Simulation summary

[PET-MAD-S 1.6 (machine-learned potential)] AuPd5Sb (P4/mmm, #123): G_Hill = 45.89 GPa, VRH Young's modulus = 124.5 GPa, c11 = 185.2 GPa, c12 = 113.1 GPa, c13 = 128.6 GPa, c33 = 192.4 GPa
[PET-OMat-S (machine-learned potential)] Hf2TaCo9 (R-3m): G_Hill = 81.23 GPa, VRH Young's modulus = 211.7 GPa, c11 = 297.0 GPa, c12 = 127.9 GPa, c13 = 116.8 GPa, c33 = 297.3 GPa
[r²SCAN] KLiZnTe2 (I-4m2): G_Hill = 11.14 GPa, VRH Young's modulus = 28.86 GPa, c11 = 58.02 GPa, c12 = 6.02 GPa, c13 = 11.01 GPa
[PET-OMat-S (machine-learned potential)] CuAu3Cr2 (P4/mmm, #123) (remark: not the ground state): G_Hill = 25.76 GPa, VRH Young's modulus = 71.95 GPa, c11 = 119.9 GPa, c12 = 113.7 GPa, c13 = 111.3 GPa, c33 = 133.9 GPa
[rVV10] C8H6Se2 (P2_1/c, #14): G_Hill = 4.15 GPa, VRH Young's modulus = 11.28 GPa, isotropic Poisson ratio (VRH) = 0.358
[PET-OMat-S+D3(BJ) (machine-learned potential)] BiTe2I4 (P-1, #2): G_Hill = 5.13 GPa, VRH Young's modulus = 12.99 GPa, isotropic Poisson ratio (VRH) = 0.265
[EAM (force field)] Al6NiCo (R3m, #160): G_Hill = 29.92 GPa, VRH Young's modulus = 78.51 GPa, c11 = 142.9 GPa, c12 = 66.73 GPa, c13 = 49.36 GPa, c33 = 67.89 GPa
[PET-OMat-S (machine-learned potential)] PtRh5Cr2 (I4/mmm, #139): G_Hill = 142.4 GPa, VRH Young's modulus = 350.2 GPa, c11 = 424.1 GPa, c12 = 73.47 GPa, c13 = 149.2 GPa, c33 = 350.1 GPa